Calculated properties

According to HSE, Cd₂SnPbP₃Sb (#1) has a theoretical band gap of 0.26 eV.
According to N12-SX, the (010) surface plane of CaO₂ (#33) (film 7.2 angstroms in thickness) has a theoretical band gap of 3.93 eV.
At the HSE06+D3 level, a 2D sheet of TiSnPtS₆ (#146) (3-layer stack) (remark: doubtful: the cells may differ in a second way, such as a distortion that only some of them made, so their differences needn't come from the stated change) shows a theoretical band gap of 1.71 eV.
At the GGA-PBEsol level, CaSn₂Bi₂ (#63) shows a theoretical band gap of 0.00 eV.
At the TASK level, the (010) surface plane of MgCd₃SSe₃ (#8) (film 8.5 angstroms in thickness) shows a theoretical band gap of 3.29 eV.
At the HSE level, WSO₂ (#123) shows a theoretical band gap of 0.00 eV.
According to HSE, TiAu3Zn2 (P4/mmm) has a theoretical band gap of 0.00 eV.
At the r²SCAN level, the (11-20) surface plane of BeCd₃S₂Te₂ (#160) (film 8.4 angstroms in thickness) shows a theoretical band gap of 1.99 eV.
At the HISS level, a thin film exposing the (001) face of NbRh (approximately 11 Å thick) shows a theoretical band gap of 0.00 eV.
According to GGA-PBEsol, the (100) surface of LaIr2Ga2 (P4/nmm) (4.3 Å film) has a theoretical band gap of 0.00 eV.
At the HISS level, the (11-20) surface plane of GaAl₂N₂P (#156) (film 8.3 angstroms in thickness) shows a theoretical band gap of 1.81 eV.
According to HSE, the (010) surface plane of Zr₂CoGa (#11) (film 5.6 angstroms in thickness) has a theoretical band gap of 0.00 eV.
At the HSE level, the (010) surface plane of La₃FeAu (#12) (film 5.7 angstroms in thickness) shows a theoretical band gap of 0.00 eV.
At the r²SCAN+SOC level, the (100) surface plane of Pt₂PdB (#63) (film 5.1 angstroms in thickness) shows a theoretical band gap of 0.00 eV.
According to HSE12, Sc₆Sn₂N (#225) has a theoretical band gap of 0.00 eV.
According to HISS, the (100) surface of AuSn5Sb4 (I4/mmm) (8.5 Å film) has a theoretical band gap of 0.00 eV.
According to r²SCAN, the (100) surface plane of Nb₆MoCr (#139) (film 6.8 angstroms in thickness) (remark: doubtful) has a theoretical band gap of 0.00 eV.
According to HISS, In₂SiS₃ (#2) has a theoretical band gap of 2.21 eV.
According to GGA-PBEsol, Nb₃Ru₄Cu (#139) has a theoretical band gap of 0.00 eV.
At the HISS level, Ti₂Co₂NiSi₄ (#164) shows a theoretical band gap of 0.00 eV.
At the RS-DDH level, CsCuO (I4/mmm) shows a theoretical band gap of 3.33 eV.
According to GGA-PBEsol, a thin film exposing the (11-20) face of Ti₂InN (film thickness ~9 Å, plane indexed on the ordered lattice, Tl replacing the outermost In atoms) has a theoretical band gap of 0.00 eV.
At the HSE level, ZrSnMoSe₆ (#163) shows a theoretical band gap of 0.00 eV.
At the r²SCAN level, the (110) surface of Ta2SnO6 (C2/m) (10.6 Å film) (remark: doubtful: the cells may differ in a second way, such as a distortion that only some of them made, so their differences needn't come from the stated change) shows a theoretical band gap of 3.01 eV.